## Ba5Au2In in I4/mcm
r²SCAN results
zz component of the In electric-field-gradient tensor in its principal axis system: -1.53 ×10²¹ V/m²
EFG asymmetry parameter η at the In site: 0.00
In NQCC (absolute value): 28.5 MHz
highest-frequency In NQR line: 4.75 MHz